## CH3OH* dissociation to CH3O* and H* on the Mo(110) surface at a Cp precoverage of 2.3 nm⁻², periodic surface cell of 1.75 square nanometres
harmonic transition-state theory on optB88-vdW//rev-vdW-DF2 results
remark: the same calculation in rev-vdW-DF2 missed its lab check on clean surfaces' barriers; the barrier may be too high, as the path starts above the reactants' lowest state; any barrier to entering the layer is left out
log10 γ (reaction probability per gas-phase collision with the surface, no blocking by the layer, 300 °C): -0.1